Calculated properties

rutile stannic oxide, Sb_Sn–Ga_Sn complex, charge +1, spin 1/2, about Cs symmetry, nucleus: Sn with 6 O at 2.07 Å, 4.66 Å from the atom with the most spin by PBEsol on HSE06 geometries (remark: the isotropic part lacks core polarization) → a_iso(¹¹⁹Sn) 32.4 MHz, A_dip(¹¹⁹Sn) (A∥ = A_iso + 2A_dip) 0.48 MHz